DFT results

formula  symmetry  system  functional  result
monoclinic Mo₄Se₃Te₅  Pm  at p = 2 GPa  r²SCAN+D3(BJ)  distance from selenium to the furthest atom in its first coordination sphere 2.660 Å; volume strain εV -4.286 %
SnPb3S4  Pm  -  rev-vdW-DF2  theoretical density 6.906 g/cm3; avg. NN distance rNN 2.906 Å; cell length a 4.207 Å; lattice constant b 4.187 Å; c-axis lattice parameter 11.86 Å; β (conventional cell) 90.02 °
BeCd2ZnSe4  Pm  -0.75% biaxial strain in the (100) plane  revPBE  electron band mass 0.11 m_0
trigonal WMoS₂Se₂  P3m1  (0001) plane strained biaxially by -2.4%  GFN1-xTB (tight binding)  strain energy per atom 13.21 meV/atom; mean biaxial stress (tension positive) -5.030 GPa